First-principles data

[DFT-r2SCAN] AgAuS₄(0 1 0) in P2/c, Ag termination above 2 S: change in distance of the outermost Ag atoms from the slab midplane on relaxation = -1.06 Å
[DFT-r2SCAN] BaCrS₂(0 0 1) in P4/nmm, S termination above Ba: change in distance of the outermost S atoms from the slab midplane on relaxation = -0.01 Å
[DFT-r2SCAN] Ti₂V₂C₃(3 1 1̄) in C2/m, V termination above Ti₂C₃: change in distance of the outermost V atoms from the slab midplane on relaxation = -0.26 Å
[DFT-r2SCAN] Y₆P₂TeSe₃(0 0 1) in C2/m, half a plane of Te termination above Y: change in distance of the outermost Te atoms from the slab midplane on relaxation = 0.30 Å
[DFT-r2SCAN] Ba₄Hf₃O₁₀(0 0 1) in I4/mmm, O termination above Ba: change in distance of the outermost O atoms from the slab midplane on relaxation = -0.02 Å
[r²SCAN+rVV10] Eu₂PI(101̄4) in R3̄m, Eu termination above PI: change in distance of the outermost Eu atoms from the slab midplane on relaxation = -0.13 Å
[DFT-r2SCAN] YOF in Pnma, (100) surface, ending in F over Y: change in distance of the outermost F atoms from the slab midplane on relaxation = 0.09 Å
[DFT-r2SCAN] RbF·H2O in Pnma, (101) surface, ending in F over RbH2: change in distance of the outermost F atoms from the slab midplane on relaxation = -0.21 Å
[DFT-r2SCAN] La3Cu in Cmcm, (010) surface, ending in La over 2 La: change in distance of the outermost La atoms from the slab midplane on relaxation = -0.40 Å
[DFT-r2SCAN] YbFe₂Ge₂(1 0 1) in I4/mmm, half a plane of Yb termination above Fe: change in distance of the outermost Yb atoms from the slab midplane on relaxation = -0.25 Å
[r²SCAN+rVV10] NbSbF₁₀(0 1 4̄) in P1̄, 4 F (out of 7 F) termination above 3 F (out of 7 F) and Nb₂Sb₂F₆: change in distance of the outermost F atoms from the slab midplane on relaxation = 0.00 Å
[DFT-r2SCAN] RuIr₂(0001) in P3̄m1, Ir termination above Ru: change in distance of the outermost Ir atoms from the slab midplane on relaxation = -0.04 Å
[r²SCAN+U] BaCoF₅(1 1 0) in P2₁2₁2₁, half a plane of F termination above F, F, 2 F and BaCoF₂: change in distance of the outermost F atoms from the slab midplane on relaxation = -0.24 Å
[DFT-r2SCAN] Ti₃SnO₈(0 1 0) in Immm, 2 O termination above Ti₃SnO₄: change in distance of the outermost O atoms from the slab midplane on relaxation = 0.05 Å
[DFT-r2SCAN] K(H₂SO₄)(HSO₄) in P2₁/c, (0 1 0) face, O termination above half a plane of S₂O₄, H, H, O and HO: change in distance of the outermost O atoms from the slab midplane on relaxation = -0.22 Å
[DFT-r2SCAN] chalcocyanite (copper sulphate), (0 1 0) face, half a plane of Cu termination above O: change in distance of the outermost Cu atoms from the slab midplane on relaxation = -1.00 Å
[DFT-r2SCAN] B20 manganese silicide(1 0 0), MnSi termination above MnSi: change in distance of the outermost Si atoms from the slab midplane on relaxation = -0.03 Å, change in distance of the outermost Mn atoms from the slab midplane on relaxation = -0.04 Å
[r²SCAN+rVV10] dicopper sulfate(1 1 1) in Fddd, Cu termination above O: change in distance of the outermost Cu atoms from the slab midplane on relaxation = -0.61 Å
[r²SCAN+rVV10] SnSe₅(1 0 0) in C2/m, 2 Se termination above SnSe: change in distance of the outermost Se atoms from the slab midplane on relaxation = -0.01 Å
[DFT-r2SCAN] NiRh₃Ga₂(0001) in P3̄m1, half a plane of Rh termination above Ga: change in distance of the outermost Rh atoms from the slab midplane on relaxation = -0.31 Å
[DFT-r2SCAN] clinocervantite (antimony(III,V) oxide), (1 0 0) face, half a plane of Sb termination above O: change in distance of the outermost Sb atoms from the slab midplane on relaxation = -0.70 Å
[DFT-r2SCAN] Pd₂Be(1 0 1) in I4/mmm, Pd termination above Be: change in distance of the outermost Pd atoms from the slab midplane on relaxation = -0.10 Å
[DFT-r2SCAN] chalcopyrite copper thiogallate(1 1 0) in I4̄2d, CuGaS₂ termination above CuGaS₂: change in distance of the outermost Ga atoms from the slab midplane on relaxation = -0.51 Å, change in distance of the outermost Cu atoms from the slab midplane on relaxation = -0.49 Å
[DFT-r2SCAN] NiAs-type iron monoantimonide(112̄2), half a plane of Fe termination above Sb, Fe and Sb: change in distance of the outermost Fe atoms from the slab midplane on relaxation = -2.21 Å
[DFT-r2SCAN] Mg₅Pd₆Si(0 2 1) in Cmmm, half a plane of Mg termination above Pd: change in distance of the outermost Mg atoms from the slab midplane on relaxation = -0.15 Å
[r²SCAN+U+rVV10] CdI2-type titanium(II) chloride(0001), Cl termination above Ti: change in distance of the outermost Cl atoms from the slab midplane on relaxation = 0.02 Å
[DFT-r2SCAN] SrMnSbF(1 0 1) in P4/nmm, Sr termination above MnF: change in distance of the outermost Sr atoms from the slab midplane on relaxation = -0.37 Å
[r²SCAN+rVV10] Sr₂SnSbAs(1 0 1̄) in P2₁/m, As termination above Sr: change in distance of the outermost As atoms from the slab midplane on relaxation = 0.10 Å
[r²SCAN+rVV10] NaCl-type holmium polonide(1 1 0), HoPo termination above HoPo: change in distance of the outermost Ho atoms from the slab midplane on relaxation = -0.28 Å, change in distance of the outermost Po atoms from the slab midplane on relaxation = 0.22 Å
[r²SCAN+rVV10] Rb₃Sc₂Cl₉(101̄1) in R3̄c, Cl (out of RbCl₃) termination above RbCl₂ (out of RbCl₃), Sc, Cl, RbCl, Cl, Sc, RbCl₃, RbCl₃ and Sc: change in distance of the outermost Cl atoms from the slab midplane on relaxation = -0.02 Å
[DFT-r2SCAN] Ni₂Ga₃(011̄1) in P3̄m1, Ga termination above Ni: change in distance of the outermost Ga atoms from the slab midplane on relaxation = -0.26 Å
[DFT-r2SCAN] EuCuTeF(1 0 0) in P4/nmm, EuCuTeF termination above EuCuTeF: change in distance of the outermost Eu atoms from the slab midplane on relaxation = -0.23 Å, change in distance of the outermost Cu atoms from the slab midplane on relaxation = -0.54 Å, change in distance of the outermost Te atoms from the slab midplane on relaxation = 0.27 Å, change in distance of the outermost F atoms from the slab midplane on relaxation = -0.06 Å